Computed values

Formula; System; Functional; Remark; ¹⁷O C_Q [MHz]
amorphous InGaZnO4 of low density (5.24 g/cm³); "O atom (bonded to 2 Ga and 1 Zn; 3.44 Å from the defect) at an O vacancy holding two H (charge 0; as two H on metals; the missing O was bonded to 1 In, 1 Ga and 1 Zn; nearest metals Ga at 1.7 Å, Zn at 1.8 Å, In at 2.7 Å, Zn at 2.8 Å and In at 3.5 Å)"; HSE06 on r2SCAN geometries; "such values missed their lab check; a learned potential made the glass"; 4.86
non-crystalline In–Ga–Zn oxide with [In]:[Ga]:[Zn] = 1:2:1; "O atom (bonded to 2 In, 1 Ga and 1 Zn; 2.85 Å from the defect) at an O vacancy (charge 0; the missing O was bonded to 1 In, 2 Ga and 1 Zn; nearest metals Ga at 1.6 Å, In at 1.7 Å, Ga at 2.5 Å, Zn at 2.6 Å and In at 3.8 Å)"; HSE06 on r2SCAN geometries; "such values missed their lab check; a learned potential made the glass"; -3.86